Task: estimate the r²SCAN+rVV10 result for Cs2Ce2SnSe6 in C2/m, no. 12.
Answer: mean Bader charge on cesium atoms 0.80 e, mean Bader charge on cerium atoms 1.84 e, mean Bader charge on tin atoms 0.99 e and mean Bader charge on selenium atoms -1.05 e

Task: estimate the r²SCAN result for RbNd2CuS4 in Cmcm, no. 63.
Answer: mean Bader charge on rubidium atoms 0.82 e, mean Bader charge on neodymium atoms 1.94 e, mean Bader charge on copper atoms 0.45 e and mean Bader charge on sulfur atoms -1.29 e

Q: What does r²SCAN give for HfCu2Au in Pmmn?
A: The mean Bader charge on hafnium atoms is 1.76 e, the mean Bader charge on copper atoms is -0.29 e and the mean Bader charge on gold atoms is -1.18 e.

Q: What does r²SCAN+rVV10 give for Y5Au2Te2 in Cmce, no. 64?
A: The mean Bader charge on yttrium atoms is 1.65 e, the mean Bader charge on gold atoms is -2.55 e and the mean Bader charge on tellurium atoms is -1.58 e.

Q: What does r²SCAN+rVV10 give for C7H7IO in Pca21?
A: The mean Bader charge on carbon atoms is 0.09 e, the mean Bader charge on hydrogen atoms is 0.06 e, the mean Bader charge on oxygen atoms is -1.17 e and the mean Bader charge on iodine atoms is 0.12 e.

Q: What does r²SCAN+U give for Ba2BiCu3O6 in P4/mmm, no. 123?
A: The mean Bader charge on barium atoms is 1.54 e, the mean Bader charge on bismuth atoms is 1.93 e, the mean Bader charge on copper atoms is 0.87 e and the mean Bader charge on oxygen atoms is -1.27 e.

Task: estimate the r²SCAN+rVV10 result for Li2CaGeCl6 in C2/c.
Answer: mean Bader charge on lithium atoms 0.90 e, mean Bader charge on calcium atoms 1.60 e, mean Bader charge on germanium atoms 1.20 e and mean Bader charge on chlorine atoms -0.77 e

Task: estimate the r²SCAN+U result for Mn13Fe3O32 in C2/m, no. 12.
Answer: mean Bader charge on manganese atoms 1.99 e, mean Bader charge on iron atoms 1.82 e and mean Bader charge on oxygen atoms -0.98 e

Q: What does r²SCAN+rVV10 give for In7Br9 in Pa-3?
A: The mean Bader charge on indium atoms is 0.83 e and the mean Bader charge on bromine atoms is -0.65 e.

Q: What does r²SCAN give for Nb5Si3 in I4/mcm, no. 140?
A: The mean Bader charge on niobium atoms is 0.76 e and the mean Bader charge on silicon atoms is -1.26 e.

Task: estimate the r²SCAN+rVV10 result for K2Hg3Ta2S8 in C2, no. 5.
Answer: mean Bader charge on potassium atoms 0.85 e, mean Bader charge on mercury atoms 0.42 e, mean Bader charge on tantalum atoms 2.07 e and mean Bader charge on sulfur atoms -0.89 e

Task: estimate the r²SCAN result for MgAu6Zn5 in Cmmm, no. 65.
Answer: mean Bader charge on magnesium atoms 1.64 e, mean Bader charge on gold atoms -0.77 e and mean Bader charge on zinc atoms 0.60 e

Task: estimate the r²SCAN result for Hf2MnFe in P4/mmm, no. 123.
Answer: mean Bader charge on hafnium atoms 1.08 e, mean Bader charge on manganese atoms -0.95 e and mean Bader charge on iron atoms -1.22 e

Task: estimate the r²SCAN+rVV10 result for KBiSnS3 in P21/m, no. 11.
Answer: mean Bader charge on potassium atoms 0.82 e, mean Bader charge on bismuth atoms 1.35 e, mean Bader charge on tin atoms 0.97 e and mean Bader charge on sulfur atoms -1.05 e

Q: What does r²SCAN give for Mn4CuGaC2 in P-6m2, no. 187?
A: The mean Bader charge on manganese atoms is 0.85 e, the mean Bader charge on copper atoms is -0.37 e, the mean Bader charge on gallium atoms is -0.30 e and the mean Bader charge on carbon atoms is -1.36 e.

Q: What does r²SCAN+rVV10 give for C13H11N in Pc, no. 7?
A: The mean Bader charge on carbon atoms is 0.05 e, the mean Bader charge on hydrogen atoms is 0.06 e and the mean Bader charge on nitrogen atoms is -1.29 e.